DFT results

DFT-r2SCAN predicts that the nearest metal to an H on metal at an O vacancy holding one H (charge +1) in amorphous mixed oxide of indium, gallium and zinc in the atomic proportions 3:2:1 (remark: such values missed their lab check; a learned potential made the glass; some sites include a lasting rearrangement of the glass) has a ⁷¹Ga nuclear quadrupole coupling constant C_Q (mean absolute value, 13 sites with Ga in that position) of 17.3 MHz, a lower end of the range of unsigned ⁷¹Ga quadrupole couplings C_Q at 13 such gallium sites of 9.1 MHz, an absolute ⁷¹Ga C_Q (highest of 13 sites where that metal is Ga) of 29.4 MHz, a site-to-site variation (1σ) in the magnitude of the ⁷¹Ga nuclear quadrupole coupling constant C_Q among 13 gallium sites of 6.6 MHz, a mean absolute ⁷¹Ga quadrupolar coupling constant C_Q for the 7 GaO_3H_1 sites of 19.7 MHz and a mean absolute ⁷¹Ga quadrupolar coupling constant C_Q for the 6 GaO_4H_1 sites of 14.5 MHz.